Calculated properties

r2SCAN+U gives Mn2FeRuO6 (R3) a net moment of 0.20 μB per atom.
r2SCAN+rVV10 gives lanthanum diiodide (LaI2) (I4/mmm) a shear modulus of 17.8 GPa and a Young's modulus of 43.4 GPa.
r2SCAN+rVV10 predicts that TaPO2N2 (I4_1md) has a density of 7.42 g/cm³, an energy above competing phases of 17 meV/atom and a cohesive energy of 6.33 eV/atom.
r2SCAN+U gives LiCr2F6 (C2/c) an energy of formation of -2.97 eV per atom.